Calculated properties

crystal & space group & functional & G [GPa] & Young's modulus (Y) [GPa] & ν & volumetric mass density [g/cc] & bulk modulus [GPa] & elastic anisotropy index Aᵁ \\
\hline
TiNb3In2C2 & P3m1 & r2SCAN & 102 & 252 & 0.24 & 7.73 & 163 & 0.01 \\
Sr2ZnAsP & Cmc21 & r2SCAN+rVV10 & 30.8 & 77.0 & 0.25 & 4.45 & 50.5 & 0.52 \\